Relaxed structures from a DFT study of the reaction SiH3(NSi2H6) → SiH3* + NSi2H6* (dissociative adsorption) on bare monoclinic HfO2(-111)

They can include metastable forms, forms that only their symmetry keeps from distorting, and reference structures, such as a clean host or a free molecule. Many lattices were held, and may come from another functional. Learned potentials proposed many of the starting structures, and made any amorphous part.

A slab (9 H, 36 Hf, 1 N, 72 O and 3 Si atoms), relaxed in r2SCAN+rVV10 with the first 36 atoms held:
121
Lattice="11.8704 0 0 -4.9449 11.0328 0 0 0 27.5" pbc="T T F"
O 7.925 3.174 6
O 2.319 6.852 6
O -3.286 10.529 6
O 10.59 0.415 6.448
O 4.985 4.093 6.448
O -0.62 7.771 6.448
O 4.385 0.5 6.553
O -1.22 4.177 6.553
O 5.045 7.855 6.553
O 8.164 0.628 6.949
Hf 9.442 2.306 6.904
O 2.559 4.306 6.949
Hf 3.837 5.984 6.904
O -3.046 7.983 6.949
Hf -1.768 9.662 6.904
O 1.771 1.988 7.136
O 8.036 5.665 7.136
O 2.431 9.343 7.136
Hf 3.791 2.556 7.16
Hf -1.815 6.234 7.16
Hf 4.451 9.911 7.16
Hf 6.25 0.095 7.445
Hf 0.579 0.316 7.425
Hf 0.645 3.773 7.445
Hf 6.844 3.994 7.425
Hf 6.91 7.45 7.445
Hf 1.239 7.671 7.425
O 5.826 2.099 7.943
O 0.221 5.776 7.943
O 6.486 9.454 7.943
O -0.571 2.208 8.154
O 5.695 5.886 8.154
O 0.089 9.564 8.154
O 8.513 3.061 8.492
O 2.908 6.738 8.492
O -2.697 10.416 8.492
O 3.731 2.867 9.132
O -1.871 6.573 9.13
O 4.396 10.242 9.126
O 6.626 0.179 9.505
O 1.03 3.856 9.496
O 7.297 7.534 9.499
O 0.228 0.261 9.727
O 6.495 3.939 9.724
O 0.89 7.628 9.733
Hf 5.486 2.024 10.031
Hf -0.122 5.708 10.025
Hf 6.154 9.378 10.033
O -1.389 4.11 10.194
O 4.884 7.78 10.209
O 4.221 0.424 10.263
Hf -0.284 2.241 10.266
Hf 5.983 5.915 10.27
Hf 0.363 9.607 10.326
Hf 8.539 3.541 10.499
O 4.029 5.349 10.544
Hf 2.936 7.199 10.47
Hf -2.68 10.873 10.509
O 9.641 1.678 10.561
O -1.577 9.028 10.567
Hf 8.377 0.094 10.724
Hf 2.765 3.757 10.735
Hf -2.846 7.437 10.752
O 1.759 1.825 11.049
O 8.027 5.514 11.04
O 2.439 9.187 11.035
O 7.221 1.921 11.273
O 1.616 5.61 11.262
O -3.985 9.28 11.283
O 4.536 2.924 11.628
O -1.085 6.576 11.63
O 5.165 10.255 11.614
O -0.275 2.717 12.269
O 5.979 6.323 12.287
O 0.408 9.964 12.368
O 8.811 3.56 12.617
O 3.207 7.255 12.594
O -2.378 10.914 12.676
O 2.417 3.699 12.796
O -3.207 7.335 12.832
O 3.079 11.018 12.81
Hf 2.126 9.063 13.208
Hf 1.379 1.787 13.314
Hf 7.593 1.983 13.33
Hf 7.679 5.447 13.346
Hf 2 5.673 13.324
Hf -3.595 9.337 13.386
O 0.199 0.105 13.577
Hf 4.475 3.256 13.596
Hf -1.127 6.875 13.6
Hf 5.121 10.571 13.584
O 6.497 3.766 13.677
O 0.919 7.455 13.717
O 6.325 8.81 13.733
O 5.683 1.43 13.839
O 0.096 5.124 13.797
Hf -1.209 3.465 13.866
Hf 5.083 7.141 13.865
Hf -0.654 10.889 13.984
O -1.627 8.855 14.08
O 9.457 1.585 14.21
O 3.254 1.769 14.215
O 3.864 5.283 14.208
O -2.333 5.341 14.321
O 3.926 9.024 14.288
O 0.309 2.589 14.761
O 6.603 6.294 14.773
O 1.155 9.945 14.87
H -3.7 9.424 15.531
N -1.407 10.763 15.997
H 4.72 2.033 16.547
Si -2.489 9.544 16.469
Si 1.326 9.547 16.465
H -2.02 8.15 16.634
H 2.662 8.923 16.636
H 2.341 1.958 16.939
H 0.317 8.551 16.894
Si 3.59 1.159 16.982
H 1.265 10.755 17.318
H -3.189 9.944 17.721
H 3.853 0.797 18.4

A slab (9 H, 36 Hf, 1 N, 72 O and 3 Si atoms), relaxed in r2SCAN+rVV10 with the first 36 atoms held:
121
Lattice="11.8704 0 0 -4.9449 11.0328 0 0 0 27.5" pbc="T T F"
O 7.925 3.174 6
O 2.319 6.852 6
O -3.286 10.529 6
O 10.59 0.415 6.448
O 4.985 4.093 6.448
O -0.62 7.771 6.448
O 4.385 0.5 6.553
O -1.22 4.177 6.553
O 5.045 7.855 6.553
O 8.164 0.628 6.949
Hf 9.442 2.306 6.904
O 2.559 4.306 6.949
Hf 3.837 5.984 6.904
O -3.046 7.983 6.949
Hf -1.768 9.662 6.904
O 1.771 1.988 7.136
O 8.036 5.665 7.136
O 2.431 9.343 7.136
Hf 3.791 2.556 7.16
Hf -1.815 6.234 7.16
Hf 4.451 9.911 7.16
Hf 6.25 0.095 7.445
Hf 0.579 0.316 7.425
Hf 0.645 3.773 7.445
Hf 6.844 3.994 7.425
Hf 6.91 7.45 7.445
Hf 1.239 7.671 7.425
O 5.826 2.099 7.943
O 0.221 5.776 7.943
O 6.486 9.454 7.943
O -0.571 2.208 8.154
O 5.695 5.886 8.154
O 0.089 9.564 8.154
O 8.513 3.061 8.492
O 2.908 6.738 8.492
O -2.697 10.416 8.492
O 3.734 2.879 9.133
O -1.869 6.568 9.132
O 4.396 10.245 9.128
O 6.63 0.179 9.504
O 1.028 3.863 9.496
O 7.296 7.529 9.498
O 0.227 0.262 9.728
O 6.496 3.939 9.732
O 0.889 7.624 9.73
Hf 5.49 2.029 10.046
Hf -0.123 5.701 10.03
Hf 6.143 9.379 10.028
O 4.22 0.427 10.245
O -1.401 4.113 10.195
O 4.881 7.782 10.204
Hf -0.285 2.249 10.257
Hf 5.983 5.916 10.273
Hf 0.364 9.6 10.298
Hf 8.528 3.525 10.516
Hf 2.933 7.205 10.476
O -1.583 9.023 10.549
Hf -2.677 10.882 10.492
O 9.647 1.678 10.568
O 4.032 5.358 10.554
Hf 8.375 0.101 10.734
Hf 2.773 3.761 10.744
Hf -2.84 7.425 10.744
O 1.758 1.835 11.039
O 2.432 9.193 11.039
O 8.026 5.51 11.053
O 7.218 1.912 11.298
O 1.616 5.61 11.27
O -3.995 9.263 11.275
O 4.526 2.93 11.636
O -1.077 6.581 11.644
O 5.179 10.245 11.63
O -0.254 2.773 12.246
O 5.994 6.356 12.292
O 0.374 9.952 12.333
O 8.788 3.556 12.645
O 3.206 7.262 12.6
O -2.39 10.89 12.606
O 2.427 3.708 12.822
O -3.178 7.346 12.835
O 3.095 11.017 12.803
Hf 2.129 9.09 13.231
Hf 1.359 1.798 13.293
Hf 7.668 5.429 13.349
Hf 1.997 5.696 13.328
Hf -3.616 9.336 13.326
Hf 7.607 1.952 13.416
O 0.221 0.104 13.595
Hf 4.452 3.234 13.631
Hf -1.135 6.903 13.616
Hf 5.128 10.581 13.601
O 5.615 1.426 13.731
O 6.482 3.748 13.701
O 0.897 7.498 13.713
Hf -1.203 3.485 13.846
O 0.09 5.173 13.814
O 6.357 8.822 13.838
Hf 5.08 7.137 13.882
Hf -0.659 10.855 13.878
O 9.602 1.596 14.11
O 3.203 1.681 14.199
O 3.858 5.311 14.219
O -1.73 8.951 14.227
O -2.332 5.361 14.316
O 3.93 9.022 14.298
O 0.331 2.627 14.744
O 6.598 6.275 14.778
O 1.162 10.07 14.775
H 7.663 0.724 15.156
H 4.51 2.959 15.94
Si 6.389 0.243 15.965
N 4.461 0.215 16.169
H 6.329 1.677 16.468
Si 3.977 1.805 16.752
H 2.503 1.913 16.812
H -0.407 8.67 16.812
H -2.58 9.758 16.885
Si -1.124 9.923 17.134
H 2.033 10.543 17.114
H 4.531 2.036 18.107
H -0.946 10.237 18.574

A slab (9 H, 36 Hf, 1 N, 72 O and 3 Si atoms), relaxed in r2SCAN+rVV10 with the first 36 atoms held:
121
Lattice="11.8704 0 0 -4.9449 11.0328 0 0 0 27.5" pbc="T T F"
O 7.925 3.174 6
O 2.319 6.852 6
O -3.286 10.529 6
O 10.59 0.415 6.448
O 4.985 4.093 6.448
O -0.62 7.771 6.448
O 4.385 0.5 6.553
O -1.22 4.177 6.553
O 5.045 7.855 6.553
O 8.164 0.628 6.949
Hf 9.442 2.306 6.904
O 2.559 4.306 6.949
Hf 3.837 5.984 6.904
O -3.046 7.983 6.949
Hf -1.768 9.662 6.904
O 1.771 1.988 7.136
O 8.036 5.665 7.136
O 2.431 9.343 7.136
Hf 3.791 2.556 7.16
Hf -1.815 6.234 7.16
Hf 4.451 9.911 7.16
Hf 6.25 0.095 7.445
Hf 0.579 0.316 7.425
Hf 0.645 3.773 7.445
Hf 6.844 3.994 7.425
Hf 6.91 7.45 7.445
Hf 1.239 7.671 7.425
O 5.826 2.099 7.943
O 0.221 5.776 7.943
O 6.486 9.454 7.943
O -0.571 2.208 8.154
O 5.695 5.886 8.154
O 0.089 9.564 8.154
O 8.513 3.061 8.492
O 2.908 6.738 8.492
O -2.697 10.416 8.492
O 3.737 2.886 9.13
O -1.868 6.58 9.13
O 4.401 10.254 9.127
O 6.631 0.183 9.501
O 1.031 3.86 9.495
O 7.299 7.54 9.5
O 0.228 0.262 9.73
O 6.493 3.942 9.726
O 0.888 7.624 9.735
Hf 5.488 2.026 10.029
Hf -0.122 5.707 10.027
Hf 6.15 9.38 10.032
O 4.214 0.431 10.219
O -1.393 4.108 10.173
O 4.879 7.782 10.183
Hf -0.285 2.247 10.268
Hf 5.982 5.922 10.272
Hf 0.37 9.606 10.301
Hf 8.54 3.544 10.496
Hf 2.936 7.21 10.484
Hf -2.677 10.885 10.502
O 9.649 1.675 10.587
O 4.038 5.352 10.568
O -1.571 9.031 10.584
Hf 8.375 0.086 10.73
Hf 2.767 3.761 10.732
Hf -2.842 7.435 10.751
O 1.759 1.836 11.039
O 8.024 5.517 11.039
O 2.436 9.193 11.031
O 7.225 1.925 11.269
O 1.621 5.601 11.263
O -3.986 9.282 11.286
O 4.524 2.904 11.633
O -1.106 6.545 11.636
O 5.151 10.218 11.629
O -0.247 2.782 12.263
O 6.004 6.395 12.282
O 0.429 10.058 12.312
O 8.823 3.575 12.614
O 3.235 7.264 12.605
O -2.372 10.939 12.653
O 8.033 0.003 12.822
O 2.43 3.697 12.809
O -3.202 7.354 12.833
Hf 1.392 1.804 13.309
Hf 7.609 2.007 13.319
Hf 7.683 5.465 13.341
Hf 2.006 5.685 13.316
Hf 2.109 9.1 13.254
Hf -3.603 9.363 13.356
O 0.183 0.137 13.482
O 0.892 7.47 13.528
Hf 4.47 3.25 13.599
O 6.489 3.785 13.643
Hf -1.126 6.898 13.607
Hf 5.116 10.589 13.595
O 5.693 1.454 13.813
Hf -1.193 3.487 13.867
O 0.115 5.155 13.866
Hf 5.085 7.159 13.874
O 6.356 8.849 13.853
Hf -0.597 10.892 13.895
O -1.661 8.897 14.093
O 9.474 1.606 14.205
O 3.876 5.29 14.206
O 3.258 1.739 14.277
O -2.33 5.352 14.314
O 3.925 9.033 14.305
O 0.314 2.58 14.76
O 6.603 6.287 14.773
O 1.039 9.887 14.813
H -3.477 10.119 15.565
H 0.38 7.978 16.053
N -0.945 10.638 16.139
H 5.154 1.981 16.462
Si 0.475 9.424 16.485
H -2.316 8.297 16.632
Si -2.406 9.764 16.586
Si 4.134 1.1 17.087
H 2.824 1.784 17.126
H 1.714 9.968 17.107
H -0.236 9.114 17.829
H -2.952 10.303 17.855
H 4.571 0.762 18.461

A slab (9 H, 36 Hf, 1 N, 72 O and 3 Si atoms), relaxed in r2SCAN+rVV10 with the first 36 atoms held:
121
Lattice="11.8704 0 0 -4.9449 11.0328 0 0 0 27.5" pbc="T T F"
O 7.925 3.174 6
O 2.319 6.852 6
O -3.286 10.529 6
O 10.59 0.415 6.448
O 4.985 4.093 6.448
O -0.62 7.771 6.448
O 4.385 0.5 6.553
O -1.22 4.177 6.553
O 5.045 7.855 6.553
O 8.164 0.628 6.949
Hf 9.442 2.306 6.904
O 2.559 4.306 6.949
Hf 3.837 5.984 6.904
O -3.046 7.983 6.949
Hf -1.768 9.662 6.904
O 1.771 1.988 7.136
O 8.036 5.665 7.136
O 2.431 9.343 7.136
Hf 3.791 2.556 7.16
Hf -1.815 6.234 7.16
Hf 4.451 9.911 7.16
Hf 6.25 0.095 7.445
Hf 0.579 0.316 7.425
Hf 0.645 3.773 7.445
Hf 6.844 3.994 7.425
Hf 6.91 7.45 7.445
Hf 1.239 7.671 7.425
O 5.826 2.099 7.943
O 0.221 5.776 7.943
O 6.486 9.454 7.943
O -0.571 2.208 8.154
O 5.695 5.886 8.154
O 0.089 9.564 8.154
O 8.513 3.061 8.492
O 2.908 6.738 8.492
O -2.697 10.416 8.492
O 3.734 2.9 9.136
O -1.869 6.568 9.125
O 4.396 10.238 9.13
O 6.635 0.178 9.497
O 1.036 3.856 9.502
O 7.287 7.537 9.499
O 0.232 0.266 9.728
O 6.493 3.945 9.734
O 0.89 7.616 9.729
Hf 5.481 2.028 10.031
Hf -0.115 5.7 10.031
Hf 6.147 9.38 10.029
O 4.217 0.428 10.19
O -1.385 4.104 10.198
O 4.873 7.785 10.231
Hf -0.281 2.243 10.272
Hf 5.975 5.926 10.298
Hf 0.376 9.595 10.268
Hf 8.54 3.529 10.481
Hf 2.927 7.201 10.506
Hf -2.671 10.896 10.497
O 9.639 1.671 10.559
O 4.033 5.351 10.585
O -1.569 9.032 10.562
Hf 8.37 0.079 10.733
Hf -2.836 7.444 10.726
Hf 2.772 3.753 10.769
O 8.04 5.513 11.033
O 2.425 9.184 11.043
O 1.763 1.843 11.057
O 7.224 1.925 11.266
O 1.613 5.597 11.282
O -3.992 9.275 11.271
O 4.513 2.869 11.645
O -1.103 6.574 11.619
O 5.186 10.262 11.634
O -0.278 2.682 12.283
O 6.019 6.361 12.309
O 0.397 10.065 12.274
O 8.821 3.575 12.602
O -2.39 10.906 12.601
O 3.218 7.249 12.673
O 8.029 0.014 12.809
O -3.178 7.358 12.815
O 2.44 3.683 12.877
Hf 1.41 1.785 13.345
Hf 7.613 2.001 13.32
Hf 7.705 5.415 13.256
Hf 2.057 9.147 13.329
Hf -3.596 9.361 13.325
Hf 1.959 5.69 13.368
O 0.231 0.117 13.647
Hf 4.5 3.132 13.646
Hf -1.167 6.899 13.593
O 0.847 7.472 13.583
Hf 5.13 10.628 13.598
O 6.505 3.769 13.658
O 0.041 5.147 13.728
O 5.71 1.431 13.811
O 6.358 8.851 13.832
Hf -1.195 3.473 13.867
Hf 5.046 7.277 13.887
Hf -0.548 10.791 13.873
O 4.004 5.248 14.098
O 9.476 1.608 14.209
O -1.738 8.954 14.213
O 3.268 1.608 14.31
O -2.351 5.352 14.306
O 3.932 9.111 14.277
O 0.337 2.631 14.767
O 6.698 6.296 14.757
O 0.986 9.94 14.768
H 2.194 5.536 15.469
H 4.361 3.796 15.813
Si 3.721 5.233 15.864
N 4.653 6.744 16.052
H 7.492 7.566 16.547
Si 6.477 6.458 16.572
H 2.559 8.197 16.659
H 6.931 5.051 16.788
Si 3.9 7.866 17.206
H 3.27 5.026 17.28
H 4.738 9.086 17.256
H 6.051 6.73 18.016
H 3.73 7.288 18.552

A slab (9 H, 36 Hf, 1 N, 72 O and 3 Si atoms), relaxed in r2SCAN+rVV10 with the first 36 atoms held:
121
Lattice="11.8704 0 0 -4.9449 11.0328 0 0 0 27.5" pbc="T T F"
O 7.924 3.174 6
O 2.319 6.852 6
O -3.286 10.529 6
O 10.59 0.416 6.448
O 4.985 4.093 6.448
O -0.62 7.771 6.448
O 4.385 0.5 6.553
O -1.22 4.177 6.553
O 5.045 7.855 6.553
O 8.164 0.628 6.949
Hf 9.442 2.306 6.904
O 2.559 4.306 6.949
Hf 3.837 5.984 6.904
O -3.046 7.983 6.949
Hf -1.768 9.662 6.904
O 1.771 1.988 7.136
O 8.036 5.665 7.136
O 2.431 9.343 7.136
Hf 3.79 2.556 7.16
Hf -1.815 6.234 7.16
Hf 4.451 9.911 7.16
Hf 6.25 0.095 7.445
Hf 0.579 0.316 7.425
Hf 0.645 3.773 7.445
Hf 6.844 3.994 7.425
Hf 6.91 7.45 7.445
Hf 1.239 7.671 7.425
O 5.826 2.098 7.943
O 0.221 5.776 7.943
O 6.486 9.454 7.943
O -0.571 2.208 8.154
O 5.695 5.886 8.154
O 0.09 9.564 8.154
O 8.513 3.06 8.492
O 2.908 6.738 8.492
O -2.697 10.416 8.492
O 3.734 2.88 9.134
O -1.869 6.568 9.133
O 4.396 10.245 9.129
O 6.63 0.179 9.504
O 1.029 3.862 9.496
O 7.296 7.53 9.498
O 0.228 0.262 9.728
O 6.496 3.939 9.732
O 0.89 7.624 9.73
Hf 5.49 2.028 10.046
Hf -0.123 5.701 10.03
Hf 6.143 9.379 10.028
O 4.22 0.427 10.244
O -1.401 4.113 10.195
O 4.881 7.782 10.203
Hf -0.284 2.249 10.257
Hf 5.983 5.917 10.274
Hf 0.365 9.6 10.298
Hf 8.528 3.525 10.516
Hf 2.933 7.205 10.477
O -1.583 9.023 10.55
Hf -2.677 10.882 10.493
O 9.647 1.678 10.569
O 4.032 5.358 10.555
Hf 8.376 0.101 10.733
Hf 2.773 3.761 10.745
Hf -2.84 7.425 10.744
O 1.758 1.835 11.039
O 2.432 9.193 11.039
O 8.027 5.51 11.053
O 7.218 1.913 11.298
O 1.616 5.609 11.27
O -3.994 9.263 11.276
O 4.526 2.93 11.636
O -1.077 6.581 11.644
O 5.179 10.244 11.63
O -0.253 2.775 12.245
O 5.994 6.357 12.292
O 0.374 9.953 12.333
O 8.789 3.557 12.645
O 3.206 7.262 12.6
O -2.389 10.89 12.607
O 2.428 3.709 12.823
O -3.177 7.347 12.835
O 3.095 11.018 12.803
Hf 2.129 9.09 13.231
Hf 1.36 1.799 13.293
Hf 7.669 5.429 13.349
Hf 1.998 5.696 13.329
Hf -3.616 9.337 13.328
Hf 7.607 1.952 13.415
O 0.221 0.105 13.591
Hf 4.452 3.235 13.631
Hf -1.134 6.903 13.616
Hf 5.128 10.582 13.601
O 5.616 1.427 13.734
O 6.482 3.748 13.7
O 0.896 7.498 13.713
Hf -1.202 3.485 13.846
O 0.09 5.174 13.815
O 6.357 8.823 13.84
Hf 5.081 7.138 13.882
Hf -0.659 10.855 13.88
O 9.603 1.597 14.11
O 3.203 1.681 14.201
O 3.858 5.311 14.219
O -1.73 8.952 14.229
O -2.332 5.361 14.316
O 3.93 9.022 14.297
O 0.332 2.628 14.743
O 6.598 6.274 14.777
O 1.163 10.07 14.775
H 7.666 0.722 15.151
H 4.517 2.963 15.941
Si 6.394 0.247 15.962
N 4.468 0.219 16.171
H 6.336 1.682 16.466
Si 3.985 1.809 16.755
H 2.51 1.918 16.816
H -0.392 8.674 16.815
H -2.564 9.76 16.903
Si -1.107 9.926 17.142
H 2.039 10.547 17.111
H 4.54 2.04 18.109
H -0.918 10.241 18.581

A slab (9 H, 36 Hf, 1 N, 72 O and 3 Si atoms), relaxed in r2SCAN+rVV10 with the first 36 atoms held:
121
Lattice="11.8704 0 0 -4.9449 11.0328 0 0 0 27.5" pbc="T T F"
O 7.925 3.174 6
O 2.319 6.852 6
O -3.286 10.529 6
O 10.59 0.415 6.448
O 4.985 4.093 6.448
O -0.62 7.771 6.448
O 4.385 0.5 6.553
O -1.22 4.177 6.553
O 5.045 7.855 6.553
O 8.164 0.628 6.949
Hf 9.442 2.306 6.904
O 2.559 4.306 6.949
Hf 3.837 5.984 6.904
O -3.046 7.983 6.949
Hf -1.768 9.662 6.904
O 1.771 1.988 7.136
O 8.036 5.665 7.136
O 2.431 9.343 7.136
Hf 3.791 2.556 7.16
Hf -1.815 6.234 7.16
Hf 4.451 9.911 7.16
Hf 6.25 0.095 7.445
Hf 0.579 0.316 7.425
Hf 0.645 3.773 7.445
Hf 6.844 3.994 7.425
Hf 6.91 7.45 7.445
Hf 1.239 7.671 7.425
O 5.826 2.099 7.943
O 0.221 5.776 7.943
O 6.486 9.454 7.943
O -0.571 2.208 8.154
O 5.695 5.886 8.154
O 0.089 9.564 8.154
O 8.513 3.061 8.492
O 2.908 6.738 8.492
O -2.697 10.416 8.492
O 3.731 2.868 9.132
O -1.871 6.572 9.131
O 4.396 10.242 9.126
O 6.626 0.179 9.505
O 1.03 3.856 9.497
O 7.297 7.534 9.5
O 0.228 0.261 9.727
O 6.494 3.939 9.724
O 0.89 7.628 9.734
Hf 5.486 2.024 10.031
Hf -0.122 5.708 10.025
Hf 6.154 9.379 10.032
O -1.388 4.11 10.196
O 4.885 7.781 10.21
O 4.221 0.424 10.261
Hf -0.284 2.242 10.266
Hf 5.983 5.915 10.271
Hf 0.363 9.607 10.327
Hf 8.538 3.541 10.498
O 4.029 5.349 10.544
Hf 2.936 7.199 10.47
Hf -2.679 10.875 10.509
O 9.641 1.679 10.562
O -1.576 9.028 10.568
Hf 8.377 0.094 10.724
Hf 2.765 3.756 10.735
Hf -2.845 7.436 10.752
O 1.759 1.826 11.047
O 8.027 5.514 11.039
O 2.439 9.188 11.036
O 7.22 1.921 11.273
O 1.617 5.61 11.263
O -3.984 9.281 11.283
O 4.535 2.922 11.629
O -1.085 6.575 11.63
O 5.166 10.257 11.613
O -0.276 2.714 12.27
O 5.978 6.321 12.288
O 0.408 9.965 12.37
O 8.81 3.56 12.617
O 3.208 7.256 12.595
O -2.378 10.917 12.676
O 2.416 3.697 12.797
O -3.207 7.333 12.831
O 3.081 11.018 12.811
Hf 2.126 9.063 13.209
Hf 1.379 1.789 13.319
Hf 7.592 1.985 13.33
Hf 7.677 5.447 13.347
Hf 2 5.673 13.323
Hf -3.595 9.338 13.383
O 0.2 0.104 13.584
Hf 4.473 3.255 13.597
Hf -1.128 6.873 13.599
Hf 5.122 10.57 13.582
O 6.496 3.767 13.679
O 0.919 7.455 13.718
O 6.323 8.809 13.725
O 5.682 1.43 13.841
O 0.095 5.123 13.795
Hf -1.211 3.465 13.865
Hf 5.082 7.142 13.866
Hf -0.654 10.888 13.987
O -1.627 8.856 14.074
O 9.455 1.588 14.212
O 3.253 1.77 14.225
O 3.863 5.282 14.209
O -2.333 5.34 14.321
O 3.926 9.025 14.288
O 0.307 2.589 14.762
O 6.603 6.295 14.774
O 1.156 9.943 14.872
H -3.706 9.407 15.524
N -1.413 10.744 15.998
Si -2.494 9.521 16.461
Si 1.313 9.508 16.458
H 4.71 2.008 16.573
H -2.028 8.124 16.615
H 2.637 8.857 16.625
H 0.292 8.513 16.86
Si 3.59 1.123 17.007
H 2.336 1.914 16.989
H 1.262 10.698 17.336
H -3.194 9.911 17.717
H 3.871 0.74 18.417

A slab (9 H, 36 Hf, 1 N, 72 O and 3 Si atoms), relaxed in r2SCAN+rVV10 with the first 36 atoms held:
121
Lattice="11.8704 0 0 -4.9449 11.0328 0 0 0 27.5" pbc="T T F"
O 7.925 3.174 6
O 2.319 6.852 6
O -3.286 10.529 6
O 10.59 0.415 6.448
O 4.985 4.093 6.448
O -0.62 7.771 6.448
O 4.385 0.5 6.553
O -1.22 4.177 6.553
O 5.045 7.855 6.553
O 8.164 0.628 6.949
Hf 9.442 2.306 6.904
O 2.559 4.306 6.949
Hf 3.837 5.984 6.904
O -3.046 7.983 6.949
Hf -1.768 9.662 6.904
O 1.771 1.988 7.136
O 8.036 5.665 7.136
O 2.431 9.343 7.136
Hf 3.791 2.556 7.16
Hf -1.815 6.234 7.16
Hf 4.451 9.911 7.16
Hf 6.25 0.095 7.445
Hf 0.579 0.316 7.425
Hf 0.645 3.773 7.445
Hf 6.844 3.994 7.425
Hf 6.91 7.45 7.445
Hf 1.239 7.671 7.425
O 5.826 2.099 7.943
O 0.221 5.776 7.943
O 6.486 9.454 7.943
O -0.571 2.208 8.154
O 5.695 5.886 8.154
O 0.089 9.564 8.154
O 8.513 3.061 8.492
O 2.908 6.738 8.492
O -2.697 10.416 8.492
O 3.732 2.867 9.131
O -1.872 6.571 9.131
O 4.396 10.241 9.128
O 6.627 0.179 9.505
O 1.029 3.856 9.496
O 7.296 7.536 9.501
O 0.227 0.26 9.728
O 6.494 3.938 9.725
O 0.89 7.629 9.733
Hf 5.487 2.023 10.031
Hf -0.122 5.707 10.023
Hf 6.153 9.379 10.035
O -1.388 4.108 10.198
O 4.885 7.781 10.213
O 4.22 0.424 10.26
Hf -0.284 2.241 10.266
Hf 5.984 5.914 10.271
Hf 0.361 9.608 10.325
Hf 8.538 3.54 10.499
O 4.029 5.348 10.543
Hf 2.936 7.198 10.469
Hf -2.68 10.875 10.509
O 9.64 1.678 10.559
O -1.578 9.028 10.565
Hf 8.378 0.094 10.728
Hf 2.764 3.755 10.734
Hf -2.847 7.436 10.753
O 1.758 1.826 11.044
O 8.027 5.514 11.037
O 2.439 9.186 11.036
O 7.219 1.919 11.277
O 1.617 5.611 11.26
O -3.986 9.28 11.289
O 4.536 2.921 11.628
O -1.089 6.572 11.626
O 5.169 10.261 11.621
O -0.277 2.701 12.272
O 5.975 6.313 12.288
O 0.409 9.969 12.366
O 8.809 3.561 12.615
O 3.212 7.256 12.595
O -2.387 10.92 12.67
O 2.415 3.698 12.795
O -3.212 7.33 12.834
O 3.081 11.016 12.817
Hf 2.119 9.059 13.2
Hf 1.378 1.784 13.322
Hf 7.593 1.984 13.333
Hf 7.68 5.446 13.346
Hf 2 5.672 13.32
Hf -3.595 9.337 13.388
O 0.204 0.094 13.622
Hf 4.476 3.259 13.594
Hf -1.126 6.868 13.593
Hf 5.118 10.568 13.594
O 6.497 3.768 13.675
O 0.916 7.454 13.705
O 6.31 8.806 13.717
O 0.098 5.12 13.789
O 5.684 1.437 13.859
Hf -1.211 3.46 13.866
Hf 5.082 7.137 13.865
O -1.608 8.856 14.029
Hf -0.663 10.888 13.984
O 9.466 1.593 14.203
O 3.256 1.774 14.216
O 3.862 5.281 14.21
O -2.332 5.335 14.322
O 3.907 9.026 14.312
O 0.311 2.593 14.763
O 6.603 6.294 14.773
O 1.161 9.964 14.87
H -3.649 9.089 15.536
N -1.545 10.724 15.931
H 7.926 0.003 16.315
Si -2.412 9.353 16.415
Si 1.848 10.069 16.364
H -1.718 8.041 16.521
H 4.57 1.954 16.644
H 2.351 8.741 16.793
H 2.168 1.893 16.882
Si 3.405 1.08 16.971
H 0.868 10.554 17.358
H -3.09 9.603 17.717
H 3.581 0.66 18.387
